When MoO3 (space group R3c) is calculated with DFT (r2SCAN), the largest thickness-shear coupling k² is 77.7 %, the max. e31,f (clamped film) is 6.90 C/m2 and the largest piezoelectric energy harvesting (PEH) figure of merit is 77.8 GPa.

When orthorhombic ordered Hg0.5Cd0.5S (space group Pmn21) is calculated with r2SCAN+rVV10 and r2SCAN, the largest thickness-shear coupling k² is 8.1 %, the max. e31,f (clamped film) is 0.71 C/m2 and the largest piezoelectric energy harvesting (PEH) figure of merit is 3.9 GPa.

We ran r2SCAN+rVV10 and r2SCAN on Cd5Te4S (space group R3m) and found that its largest thickness-shear coupling k² is 0.7 %, its max. e31,f (clamped film) is 0.13 C/m2 and its largest piezoelectric energy harvesting (PEH) figure of merit is 0.2 GPa.

We ran DFT (r2SCAN) on orthorhombic ZnMgLa2Se5 (space group Cmc21) and found that its largest thickness-shear coupling k² is 0.3 %, its max. e31,f (clamped film) is 0.32 C/m2 and its largest piezoelectric energy harvesting (PEH) figure of merit is 0.56 GPa.

We ran r2SCAN+rVV10 and r2SCAN on tetragonal ZnCd2Hg2Te5 (space group I-4m2) and found that its largest thickness-shear coupling k² is 0.2 %, its max. e31,f (clamped film) is 0.07 C/m2 and its largest piezoelectric energy harvesting (PEH) figure of merit is 0 GPa.

When trigonal CuYSe2 (space group P3m1) is calculated with DFT (r2SCAN), the largest thickness-shear coupling k² is 1.1 %, the max. e31,f (clamped film) is 0.23 C/m2 and the largest piezoelectric energy harvesting (PEH) figure of merit is 0.36 GPa.

We ran r2SCAN+rVV10 and r2SCAN on monoclinic ordered SnTe0.25S0.75 (space group Pm) and found that its largest thickness-shear coupling k² is 6.9 %, its max. e31,f (clamped film) is 0.73 C/m2 and its largest piezoelectric energy harvesting (PEH) figure of merit is 1.9 GPa.

When rhombohedral MgCaP2Se6 (space group R3) is calculated with r2SCAN+rVV10 and r2SCAN, the largest thickness-shear coupling k² is 0.3 %, the max. e31,f (clamped film) is 0.10 C/m2 and the largest piezoelectric energy harvesting (PEH) figure of merit is 0.13 GPa.

We ran r2SCAN and HSE06 on AgMg3(CO3)4 (space group C2) and found that its largest thickness-shear coupling k² is 0.7 %, its max. e31,f (clamped film) is 0.24 C/m2 and its largest piezoelectric energy harvesting (PEH) figure of merit is 0.89 GPa.

We ran DFT (r2SCAN) on rhombohedral LaGa3B4O12 (space group R32) and found that its largest thickness-shear coupling k² is 14.6 %, its max. e31,f (clamped film) is 1.79 C/m2 and its largest piezoelectric energy harvesting (PEH) figure of merit is 30.4 GPa.

We ran DFT (r2SCAN) on tetragonal Cu2BiLaO2S2 (space group P4mm) and found that its largest thickness-shear coupling k² is 25.0 %, its max. e31,f (clamped film) is 2.01 C/m2 and its largest piezoelectric energy harvesting (PEH) figure of merit is 11.5 GPa.

When ZnSc2GeO6 (space group R3) is calculated with DFT (r2SCAN), the largest thickness-shear coupling k² is 4.3 %, the max. e31,f (clamped film) is 0.95 C/m2 and the largest piezoelectric energy harvesting (PEH) figure of merit is 4.9 GPa.

When rhombohedral ordered Bi2Te1.5Se1.5 (space group R3m) is calculated with r2SCAN+rVV10 and r2SCAN, the largest thickness-shear coupling k² is 0.4 %, the max. e31,f (clamped film) is 0.27 C/m2 and the largest piezoelectric energy harvesting (PEH) figure of merit is 0.1 GPa.

We ran r2SCAN+rVV10 and r2SCAN on GeAsP (space group P21) and found that its largest thickness-shear coupling k² is 0.7 %, its max. e31,f (clamped film) is 0.20 C/m2 and its largest piezoelectric energy harvesting (PEH) figure of merit is 0.32 GPa.

When hexagonal RbGe3NbO9 (space group P-6c2) is calculated with DFT (r2SCAN), the largest thickness-shear coupling k² is 0.0 %, the max. e31,f (clamped film) is 0.03 C/m2 and the largest piezoelectric energy harvesting (PEH) figure of merit is 0.01 GPa.

We ran DFT (r2SCAN) on monoclinic Be2ZnSe3 (space group Cc) and found that its largest thickness-shear coupling k² is 0.5 %, its max. e31,f (clamped film) is 0.15 C/m2 and its largest piezoelectric energy harvesting (PEH) figure of merit is 0.3 GPa.